Calculated properties

With DFT (PBE), we obtain for MgCu2O4 [I4_1/a, tetragonal] a m_e* of 2.42 m_0.